We ran r2SCAN on LiTlBa2Mg4W2O8(PO4)4 (space group R3) and found that its ρ$_{calc}$ is 4.99 g/cm3, its energy above the lowest-energy combination of other phases is 55 meV per atom and its crystal binding energy relative to isolated atoms is 5.58 eV atom⁻¹. When Sn$_5$Sb$_6$ (space group R-3m, No. 166) is calculated with r2SCAN, the ρ$_{calc}$ is 6.75 g/cm3, the energy above the lowest-energy combination of other phases is 33 meV per atom, the crystal binding energy relative to isolated atoms is 2.85 eV atom⁻¹ and the electronic DOS g(E$_F$) is 0.37 per eV per atom. When Zr12Sn2TcSiO32 (space group Fmm2) is calculated with r2SCAN (remark: the magnetic order is undecided), the largest atom-resolved magnetic moment is 1.70 μB, the spontaneous magnetization is 0.07 T and the E(lowest non-FM order) − E(FM) is 0.0 meV per magnetic atom. We ran r2SCAN+rVV10 on RuCd2Cl6 (space group R-3) and found that its V/N is 23 Å³ per atom. We ran r2SCAN+rVV10 on ordered Zr$_{1.5}$Ti$_{0.5}$In$_2$Si$_3$Te (space group Amm2, No. 38) and found that its formation energy is -0.6 eV atom⁻¹. When MoTeO$_6$ (space group P2$_1$/c, No. 14) is calculated with r2SCAN+U, the B$_0$ is 80 GPa. When LiB$_3$N (space group P-3m1, No. 164) is calculated with HSE06, the calculated direct band gap is 3.56 eV. When La$_6$NpTa$_{17}$O$_{54}$ (space group P-1, No. 2) is calculated with r2SCAN, the ρ$_{calc}$ is 8.02 g/cm3, the energy above the lowest-energy combination of other phases is 7 meV per atom and the crystal binding energy relative to isolated atoms is 7.38 eV atom⁻¹. We ran r2SCAN+rVV10, against HSE06's band edges on phosphorus replacing sulfur in Zn$_2$Ga$_2$S$_5$ (space group C2, No. 5) and found that its depth of the donor charge transition level from the CBM is 2.80 eV, its E$_A$ − E$_V$ is 1.43 eV, its deepest defect energy level (above the VBM or below the CBM, whichever is closer) is 1.43 eV, its photon energy at the acceptor emission maximum is 1.36 eV and its classical carrier capture barrier ΔE$_b$ is 0.78 eV. When Rh$_4$Pt$_2$Be$_5$ (space group I4mm, No. 107) is calculated with LDA, the V/N is 11 Å³ per atom. When a neutral Te vacancy in Tm6C3Te2 (space group C2/m) is calculated with r2SCAN+rVV10 (remark: 4f moments left out), the change in net spin moment caused by a single vacancy is 0.65 μB. When CrTiO3 (space group P-1) is calculated with r2SCAN+U, the B$_0$ is 216 GPa. When the (013) surface plane of LiRh$_2$O$_4$ (space group P2$_1$/c, No. 14) is calculated with r2SCAN (remark: perhaps lowered by a distortion), the γ$_{surf}$ is 1.3 J/m^2. We ran r2SCAN on Hf$_5$NbC$_5$ (space group C2/m, No. 12) and found that its V/N is 13 Å³ per atom. We ran r2SCAN on HfN (space group P63/mmc) and found that its formation energy is -1.9 eV atom⁻¹. As measured, HfN (cubic, Fm-3m) has a formation enthalpy of -88.24 kcal/mol. When stannite CZSiS is calculated with HSE06 with spin-orbit coupling, the E$_g$,dir − E$_g$ (HSE06+SOC) is 0.00 eV and the SOC-induced band gap narrowing (HSE06) is 0.01 eV.